formula & case & theory & remark & result \\
\hline
Al(CH$_{3}$CH)(C$_{2}$H$_{5}$)$_{2}$ + CH$_{4}$ abstraction channel of the gas-phase Al(C$_{2}$H$_{5}$)$_{3}$ + CH$_{3}$ reaction & - & PBE0-D3(BJ)//ωB97X-D3(BJ) & - & ΔH$_{rxn}$ at 298 K -53.6 kJ/mol \\
gas-phase reaction PH2(CF3) → PH + CHF3 & - & ωB97M(2)//PBE0-D3(BJ) & not checked against measurements & enthalpy of reaction at 298 K 182.9 kJ/mol \\
gas-phase reaction HMe-amd → CH3NC(CH3)NH + CH3 & HMe-amd: N,N'-dimethylacetamidine & r2SCAN-D4//PBE0-D3(BJ) & not checked against measurements & enthalpy of reaction at 298 K 297.1 kJ/mol \\
gas-phase reaction GaMe2(OiPr) + HF → GaMeF(OiPr) + CH4 & - & ωB97M(2)//PBE0-D3(BJ) & - & enthalpy of reaction at 298 K -107.6 kJ/mol \\
gas-phase reaction MoF4 → MoF3 + F & - & CCSD(T)//PBE0-D3(BJ) & - & enthalpy of reaction at 298 K 426.5 kJ/mol \\
gas-phase reaction NiF2 → NiF + F & - & PBE0-D3(BJ) & - & enthalpy of reaction at 298 K 485.4 kJ/mol; Δ$_{r}$S(298 K, 1 bar) 128 J/(mol K) \\
gas-phase reaction Si(NMe2)3(OiPr) → Si(NMe2)3(OH) + propene & - & ωB97M(2)//PBE0-D3(BJ) & not checked against measurements & enthalpy of reaction at 298 K 68.0 kJ/mol \\
gas-phase reaction Rh(MeCp)(cod) + H2 → RhH(cod) + MeCpH & cod: 1,5-cyclooctadiene & CCSD(T)//PBE0-D3(BJ) & not checked against measurements & enthalpy of reaction at 298 K 226.5 kJ/mol \\
bimolecular gas-phase addition step H$_{2}$ + MoO$_{2}$Br$_{2}$ → MoH(O)(OH)Br$_{2}$ & - & PW6B95-D3(BJ)//ωB97X-D3(BJ) & not checked against measurements & ΔH$_{rxn}$ at 298 K 48.1 kJ/mol \\
the gas-phase abstraction Ir(MeCp)(cod) + H → Ir(cyclo[C(CH2)CHCHCHCH])(cod) + H2 & cod: 1,5-cyclooctadiene & PBE0-D3(BJ)//ωB97X-D3(BJ) & the same calculation in ωB97M-V missed its lab check on transition metals' reaction enthalpies & ΔH$_{rxn}$ at 298 K -46.5 kJ/mol \\
gas-phase silylation SiHCl3 + SiHCl3 → SiHCl2SiCl3 + HCl & - & r2SCAN-D4//ωB97X-D3(BJ) & not checked against measurements & ΔH$_{rxn}$ at 298 K 97.7 kJ/mol \\
the gas-phase ligand exchange SiH(CH3)3 + Zn(C2H5)2 → Si(CH2CH3)(CH3)3 + ZnH(C2H5) & - & CCSD(T)//ωB97X-D3(BJ) & not checked against measurements & ΔH$_{rxn}$ at 298 K -18.5 kJ/mol \\
gas-phase reaction SiH3OCH(CH2N(CH3)2)(CH3) → SiH3OCH(CH2NCH3)(CH3) + CH3 & - & rev-vdW-DF2//PBE0-D3(BJ) & not checked against measurements & enthalpy of reaction at 298 K 323.1 kJ/mol \\
gas-phase reaction Hhfac → hfac + H & Hhfac: hexafluoroacetylacetone (enol), hfac: hexafluoroacetylacetonate & ωB97M(2)//PBE0-D3(BJ) & not checked against measurements & enthalpy of reaction at 298 K 416.9 kJ/mol \\
gas-phase reaction W(OMe)5 → WH(OMe)4 + HCHO & - & ωB97M(2)//PBE0-D3(BJ) & not checked against measurements & enthalpy of reaction at 298 K 198.2 kJ/mol \\
gas-phase reaction MoOBr4 + SiH4 → Mo(O)HBr3 + SiH3Br & - & ωB97M-V//PBE0-D3(BJ) & not checked against measurements & enthalpy of reaction at 298 K -46.3 kJ/mol; free energy change ΔG for the reaction at 298 K, 1 bar -55 kJ/mol; free energy change ΔG for the reaction at 500 K, 1 bar -62 kJ/mol; free energy change ΔG for the reaction at 700 K, 1 bar -68 kJ/mol \\
homogeneous gas reaction MoOF$_{4}$ + SiCl$_{2}$ → MoO(SiCl$_{2}$F)F$_{3}$ (bond insertion) & - & ωB97M-V//ωB97X-D3(BJ) & this method missed its lab check on transition metals' reaction enthalpies & ΔH$_{rxn}$ at 298 K -176.4 kJ/mol; Δ$_{r}$G(100 °C, 1 bar) -118.4 kJ/mol; Δ$_{r}$G(200 °C, 1 bar) -102.0 kJ/mol; Δ$_{r}$G(300 °C, 1 bar) -85.7 kJ/mol; Δ$_{r}$G(400 °C, 1 bar) -69.4 kJ/mol \\
gas-phase reaction Al(NEtMe)3 + HF → AlF(NEtMe)2 + HNEtMe & - & r2SCAN-D4//PBE0-D3(BJ) & not checked against measurements & enthalpy of reaction at 298 K -111.6 kJ/mol \\
gas-phase reaction W(OEt)5 → WH(OEt)4 + MeCHO & - & r2SCAN-D4//PBE0-D3(BJ) & not checked against measurements & enthalpy of reaction at 298 K 180.8 kJ/mol \\
gas-phase abstraction Ru(C6H6)(chd) + NH2 → Ru(cyclo[CH2CHCHCHCHCH])(C6H6) + NH3 & chd: 1,3-cyclohexadiene & r2SCAN-D4//ωB97X-D3(BJ) & the same calculation in ωB97M-V missed its lab check on transition metals' reaction enthalpies & ΔH$_{rxn}$ at 298 K -86.1 kJ/mol \\
gas-phase reaction NH3 + Si(OCH3)(OSiH3)3 → CH3OH + Si(NH2)(OSiH3)3 & second reactant: a molecular model of a methoxy group; surface modeled: silica & CCSD(T)//ωB97X-D3(BJ) & not checked against measurements & ΔH$_{rxn}$ at 298 K 51.1 kJ/mol \\
gas-phase reaction ZnI2 + H2S → ZnI(SH) + HI & - & r2SCAN-D4//PBE0-D3(BJ) & not checked against measurements & enthalpy of reaction at 298 K 53.0 kJ/mol \\
the gas-phase reaction Sb(NEtMe)3 + NH3 → Sb(NH2)(NEtMe)2 + HNEtMe & - & ωB97M-V//PBE0-D3(BJ) & not checked against measurements & enthalpy of reaction at 298 K 4.9 kJ/mol; free energy change ΔG for the reaction at 298 K, 1 bar -6 kJ/mol; free energy change ΔG for the reaction at 500 K, 1 bar -16 kJ/mol; free energy change ΔG for the reaction at 700 K, 1 bar -26 kJ/mol \\
gas-phase reaction HfCl3(NEtMe) → HfCl3(NHMe) + C2H4 & - & PBE0-D3(BJ) & not checked against measurements & enthalpy of reaction at 298 K 99.6 kJ/mol; entropy change of the reaction at 298 K and 1 bar 166 J/(mol K) \\